scheelite-type LiBiF₄ by r2SCAN+rVV10 -> self-trapping energy EST of a hole 1.06 eV, depth of the in-gap state of the self-trapped hole 2.60 eV, hole polaron migration barrier 0.34 eV
Cs2SiF6 in Fm-3m by r²SCAN -> self-trapping energy EST of a hole 1.72 eV, depth of the in-gap state of the self-trapped hole 5.99 eV
tetragonal strontium titanium oxide by r²SCAN -> self-trapping energy EST of a hole 0.17 eV, depth of the in-gap state of the self-trapped hole 0.94 eV
potassium wolframate (K₂WO₄) in C2/m, No. 12 by r²SCAN -> self-trapping energy EST of a hole 0.68 eV, depth of the in-gap state of the self-trapped hole 2.22 eV